1. Ir₂CuSn in No. 225: r2SCAN imaginary part of the interband dielectric function at 0.5 eV 13, imaginary part of the interband dielectric function at 0.75 eV 16, imaginary part of the interband dielectric function at 1 eV 20, imaginary part of the interband dielectric function at 1.25 eV 23, imaginary part of the interband dielectric function at 1.5 eV 22, imaginary part of the interband dielectric function at 2 eV 18